DFT results

crystal & space group & system & theory & remark & result \\
\hline
cubic cobalt silicide CoSi & No. 198 & O interstitial defect (O_i), energetically preferred site, O with 2 Si and 2 Co neighbors, H2O as the O source, H2 released & r2SCAN+rVV10 on rescaled r2SCAN geometries & not checked against measurements & solution energy (without zero-point energy) 3.64 eV; solution energy (with zero-point energy from r2SCAN) 3.46 eV \\
brookite TiO2 with 1 Sn for Ti in 8 formula units & - & stress-free & r2SCAN+rVV10 & this method missed its lab check; these methods wrongly put other TiO2 phases below rutile; the brookite cell's phonons weren't tested & energy relative to the rutile phase 5.5 meV per formula unit \\
amorphous In-Ga-O with In:Ga = 3:1 & - & In atom (bonded to 5 O; 2.68 Å from the defect) at interstitial H (charge +1; as a hydroxyl; nearest metals In at 2.5 Å, In at 2.7 Å, In at 2.7 Å, Ga at 2.8 Å and Ga at 2.9 Å) & r²SCAN & not checked against measurements; a learned potential made the glass; includes a lasting rearrangement of the glass; without the cell's charged background, about 0.2 eV higher per unit of positive charge; with the core hole its sign may differ & initial-state In 1s binding-energy shift (relative to its element's mean in the defect-free film) 0.32 eV; initial-state In 1s binding-energy shift (relative to the same atom without the defect) 0.20 eV \\
SiO2 on (110) silicon & - & O atom (bonded to 3 Si at 1.77 to 1.81 Å; 1.8 Å from the defect's centre; 3.7 Å into the amorphous SiO2 from the interface) at a Si dangling bond (backed by three O) (charge +1; 4.0 Å into the amorphous SiO2 from the interface) in a stack & HSE06 ΔSCF & atoms' shifts narrowly missed their lab check; one small model of the interface; atoms move off their sites & core-level O 1s binding-energy shift (relative to the mean line inside the amorphous SiO2 without the defect) 2.70 eV \\
interstitial oxygen in amorphous indium zinc oxide (In:Zn = 1:2) & - & peroxide configuration when the defect charge is 0, one O coordinated to In at 2.23 and 2.32 Å, the other to In at 2.19, 2.29 and 2.41 Å & HSE06 & a learned potential made the glass; not checked against measurements, and a related check on crystals missed; one site in one model & transition level above valence band (0/-2) 1.52 eV \\
the gas-phase reaction BiCl2I → BiCl2 + I & - & - & PBE0-D3(BJ) & - & Bi-I distance to the leaving ligand in the reactant 2.782 Å; total Wiberg-Mayer bond order to the leaving ligand 0.98; relaxed force constant of the bond that breaks 141 N/m; Bader charge on the leaving ligand in the reactant -0.34 e; electronic dissociation energy to unrelaxed fragments 244 kJ/mol \\
In2O3 in the amorphous phase & - & O atom (bonded to 4 In; 3.77 Å from the defect) at interstitial H (charge +1; as a hydroxyl; nearest metals In at 2.9 Å, In at 2.9 Å, In at 2.9 Å, In at 3.1 Å and In at 3.1 Å) & HSE06 on r2SCAN geometries & such values missed their lab check; a learned potential made the glass & quadrupole coupling C_Q of ¹⁷O 1.17 MHz \\
the gas-phase reaction HfCl4(NCMe) → HfCl4 + MeCN & - & NCMe: acetonitrile & r2SCAN-D4//PBE0-D3(BJ) & not checked against measurements & bond dissociation enthalpy at 298 K 66.7 kJ/mol \\
uncovered (111) face of copper & - & Mo atom (bonded to O and 4 Cl, and to Cu of the surface) of intact adsorbed MoOCl4, θ = 1.14 nm⁻² & r2SCAN on r2SCAN+rVV10 geometries & at best metastable, as a reacted form is lower & Bader charge of Mo (ground state) 1.91 e; Bader charge of Mo (with the core hole, counting its charge) 1.60 e; adsorbate's gain of Bader electrons with the core hole (which overstates the charge transfer) 0.97 \\
first transition state in the aqueous cleavage of the Si-N bond of Si(NHSiH3)(OSiH3)(OH)-NHSiH3 (a cluster model of silicon oxynitride) by HF & - & 3 further explicit waters, etchant at 1 mol/L, associative path; at this point: Si-F forms & B3LYP-D4/C-PCM & - & Si-N distance (bond to the leaving group) 1.690 Å; magnitude of the imaginary frequency 106 cm-1; Si-F distance (forming bond) 2.481 Å; angle between the forming bond and the bond to the leaving group 79 degrees \\
O vacancy near the interface of monoclinic HfO2 with its (001) face on amorphous SiO2 & - & 0.2 Å into the monoclinic HfO2 from interface 1, total charge +1, reaction: H in the O vacancy → the vacancy + H on a nearby anion & r²SCAN & one path at one site in one model; a route with other bond changes is lower; only H's modes are counted; not checked against measurements & zero-point correction to the forward barrier (with hydrogen) -0.077 eV; zero-point correction to the forward barrier (with deuterium) -0.054 eV; zero-point correction to the reverse barrier (with hydrogen) -0.141 eV; zero-point correction to the reverse barrier (with deuterium) -0.100 eV; zero-point correction to the reaction energy (with hydrogen) 0.064 eV; zero-point correction to the reaction energy (with deuterium) 0.046 eV \\
Cu native-oxide surrogate, Cu2O(100) with 5.6 bridging OH per square nanometer & - & butylphosphonic acid adsorbed, 1.43 nm² periodic slab model & rev-vdW-DF2//r2SCAN+rVV10 & not checked against measurements & molecular adsorption energy (negative if bound) -1.38 eV \\
vacuum-separated Hf0.5Zr0.5O2 (001) slab containing 2 cation planes and constructed from the tetragonal structure (space group P42/nmc) & - & indexed on a 3.6 × 3.6 × 5.2 Å cell, Hf and Zr in alternate planes, in-plane lattice relaxed, with areas as cut, bare, held to its symmetry & one-shot HSE06 on r2SCAN+rVV10 orbitals and geometries & not checked against measurements; keeps its phase only while its symmetry is held; the k-mesh can miss a band edge & electron affinity (from the bulk band edge, mean of both faces) 2.68 eV \\
the reaction NiCl* → Ni* + Cl* on Al/Ni-terminated NiAl(110) precovered with 7.5 Al(CH3) per nm² & - & 0.94 nm² cell & harmonic transition-state theory on r2SCAN+rVV10//rev-vdW-DF2 & the same calculation in rev-vdW-DF2 missed its lab check on clean surfaces' barriers; the layer rearranges into a higher form than its reference, and a lower one may exist; an adsorbed state may be short-lived; the barrier may be too high, as the path starts above the reactants' lowest state; may be too fast, as any rise to the separated fragments isn't counted; a reactant or product has no intact minimum & log10 of the forward rate constant in s⁻¹ (200 °C) 1.2; log10 of the forward rate constant in s⁻¹ (300 °C) 3.2; log10 of the forward rate constant in s⁻¹ (400 °C) 4.6 \\
clean (0001) facet of Ru & - & reaction [C6H15O3Si]* + Ru(PhEt)(Et-chd) → [C6H15O3Si]Ru(PhEt)* + Et-chd (Ru(PhEt)(Et-chd) = (1-ethyl-1,4-cyclohexadiene)(ethylbenzene)ruthenium) at a full inhibitor layer of trimethoxy(propyl)silane (bound by Si(nPr)(OMe)3 → SiC6H15O3* + ½ H2; 1.9 per nm²), 1.57 nm² periodic slab model & optB88-vdW//r2SCAN+rVV10 & not checked against measurements; from a constrained structure, not a true saddle; the products lie above the transition state & transition-state energy (relative to the separated reactants) 1.37 eV \\
α-cristobalite SiO2(101) with 4.9 single silanols per nm² & - & band of the Si-O stretch of OH bonded to Si (mixed with the motion of the slab's own bonds; the higher in wavenumber of 2 such; one mode per cell) at the reacting site after the step O-H* + SiMe2(NMe2)2 → O-SiMe(NMe2)2* + CH4, 1.6 nm² cell & PBEsol & the product may have lower forms & mean length of the stretching bonds 1.626 Å \\
amorphous Al2O3 surface with an OH density of 7.2 nm⁻² & - & reaction O-H* + Si(nPr)Cl3 → O-Si(nPr)Cl2* + HCl (Si(nPr)Cl3 = trichloro(propyl)silane), 1.11 nm² surface unit cell, gas-phase pressure of 10 Pa & transition-state theory on rev-vdW-DF2//r2SCAN+rVV10 & this method missed its lab check on sticking probabilities; includes a surface proton's move; one patch of a glass that a learned potential made; other bonds change too; the slab has a lower form & Arrhenius activation energy of the reaction from the adsorbed state (250 °C) 0.07 eV; log10 of the rate constant of the reaction from the adsorbed state in s⁻¹ (250 °C) 11.8 \\
hexagonal indium phosphide InP & No. 186 & inversion domain boundary of the type IDB* on (10-10), spacing between periodic images d = 29 Å & HSE06 on r2SCAN geometries & not checked against measurements; a shift away from the gap comes only from the repetition & theoretical band gap narrowing -0.033 eV; valence band edge relative to the perfect crystal's -0.010 eV; conduction band edge relative to the perfect crystal's 0.023 eV \\
Si-terminated C49-TiSi2(021) slab (cell edges a < c < b) with adsorbed SiClF2 & - & - & r2SCAN+rVV10//rev-vdW-DF2 & the same calculation in rev-vdW-DF2 missed its lab check & formation energy (against HF(g), SiH4(g), HCl(g) and H2(g)) -4.33 eV \\
Pca2₁ ZrO2 with Ga on 3.12% and Nb on 3.12% of the cation sites & - & zero stress, single Zr30GaNbO64 SQS, homogeneous polarization switching via Pbcm, O ions crossing the cation planes & HSE06 on r2SCAN+rVV10 geometries & - & theoretical band gap (at the transition state) 4.78 eV \\
beta-Ga2O3 & C2/m & Fe on Ga's site, charge +1, spin 2, on the Ga site with 6 O at a mean 2.00 Å, about C1 symmetry, nucleus: O with 3 Ga at 1.86 to 2.04 Å and 1 Fe at 2.16 Å, 2.16 Å from the atom with the most spin & PBEsol on HSE06 geometries & the ground state is unsure & isotropic ¹⁷O hyperfine coupling a -12.5 MHz; axial ¹⁷O hyperfine coupling b (A∥ = a + 2b) -4.03 MHz; quadrupole coupling eQVzz/h of ¹⁷O -2.36 MHz; net spin on the atom (in its Voronoi cell) 0.097 electrons \\
Si(100)-(2×1), with one Cl on each dimer atom & - & surface Si atom (bonded to 3 Si, and to C of the adsorbate; 1.8 Å below the adsorbate-free surface's top heavy atom) beside intact adsorbed 1,3-dimethylimidazol-2-ylidene, coverage 0.85 per nm² & HSE06 ΔSCF on r2SCAN+rVV10 geometries & a bond of the surface opens & core-level Si 2p3/2 binding energy (from the vacuum level of the adsorbate-free surface, calibrated to one measured line) 105.76 eV; core-level Si 2p3/2 binding-energy shift (relative to the substrate's own line) 0.69 eV \\
clean Co(0001) single-crystal surface & - & ordered monolayer of the phosphonic acid C4H11O3P (R-PO(OH)2 → RPO3* + H2, R = butyl), 4.76 molecules/nm², 1 per cell & optB88-vdW on rev-vdW-DF2 geometries & this kind of calculation missed its lab check; such changes were mostly too negative; noisy by about 0.05 eV & change in work function on coating -1.77 eV \\
amorphous In-Ga-Zn oxide (In:Ga:Zn = 3:1:1) & - & In atom (bonded to 5 O; to 6 O without the defect; 2.33 Å from the defect) at an O vacancy (charge +2; the missing O was bonded to 2 In and 2 Zn; nearest metals In at 2.2 Å, In at 2.3 Å, Zn at 2.4 Å, Zn at 2.8 Å and Zn at 3.0 Å) & HSE06 on r2SCAN geometries & such values missed their lab check, which had only other elements; a learned potential made the glass & quadrupole coupling C_Q of ¹¹⁵In 234 MHz \\